Calculations on a 2D sheet of ScGe2SbSe5 [P3m1] (1-layer-thick film) with MACE-MPA-0 (machine-learned potential) (remark: doubtful: it includes the strain energy of another functional's geometry) yield a formation enthalpy of -0.62 eV/atom.

Calculations on InGa2AlO6 [R3] with DFT-PBEsol yield a formation enthalpy of -2.12 eV/atom.